Calculated properties

With PBEsol, we obtain for antiperovskite Sc3BIn (space group Pm-3m) a near-Fermi-level density of states (DOS, window half-width ≈ 0.2 eV) of 0.939 states/eV per atom.